First-principles data

According to DFT (PBEsol), the (110) surface plane of Hf5Co4Zn in P4/mmm (4.4 Å film) has a mean nearest-neighbour (NN) spacing of 2.478 Å, a separation of the film's two opposite outermost atomic planes of 2.247 Å and a minimum atomic pair distance r_min of 2.412 Å.
According to r2SCAN+D4, In7N6As in P1 has an average DOS within approximately ±0.4 eV of the Fermi level of 0.053 states/eV per atom.
At the PBEsol+D3(BJ)+U level, EuZn2SiGe in Cmcm shows a net spin moment of 1.41 μB/atom.
At the r2SCAN meta-GGA level, V7Ni in I4/mmm shows a unit cell dimension a of 4.164 Å and a c of 11.82 Å.
According to HSE06 hybrid DFT, phosphorus-site sulfur (S(P)) (next to 3 Ga and 1 In) in In4Ga4P3As5 in P3m1 (1 in 9) (remark: doubtful: it includes the strain energy of another functional's geometry) has an energy of substitution of 0.43 eV.
At the DFT (PBEsol) level, MgHf2Ni2 in P4/mbm shows an average DOS within approximately ±0.2 eV of the Fermi level of 0.697 states/eV per atom, a shear modulus (VRH average) of 54.05 GPa, an E_VRH of 142.2 GPa, a C11 of 177.4 GPa, a C12 of 107.3 GPa and a C13 of 96.77 GPa.
At the SevenNet-l3i5+D3(BJ) (machine-learned potential) level, Sb2ScAlO6 in R3m shows a shear modulus (VRH average) of 39.30 GPa, an E_VRH of 103.4 GPa, a C11 of 198.0 GPa, a C12 of 98.39 GPa, a C13 of 34.00 GPa and a C33 of 144.7 GPa.
According to r2SCAN meta-GGA, YZrCu2Ga2 in P-6m2 has an average DOS within approximately ±0.2 eV of the Fermi level of 0.764 states/eV per atom.
According to HSE06 hybrid DFT, boron-site aluminum (Al(B)) in Sr2Pt6BSb in R-3m (1 in 4) has an average DOS within approximately ±0.4 eV of the Fermi level of 0.321 states/eV per atom.
At the optB88-vdW level, a slab model of the (100) surface of BaZn2Sb2 (about 13 Å thick (on the ordered crystal's own axes)) shows an average DOS within approximately ±0.2 eV of the Fermi level of 0.383 states/eV per atom.
According to DFT (PBEsol), the (11-20) surface plane of PtNi3Cu2Al4 in P3m1 (4.0 Å film) has a surface energy of 1.69 J/m².
At the PET-MAD-S 1.6 (machine-learned potential) level, the (100) surface plane of AgSbS in Pnma (6.2 Å film) shows a surface energy of 0.24 J/m².